Simulation summary

crystal, space group, case, theory, electronic permittivity, expt.
zinc-blende AlP, F-43m, on the r2SCAN+D4 structure, r2SCAN meta-GGA, 7.32, electronic permittivity 7.5 (zinc-blende)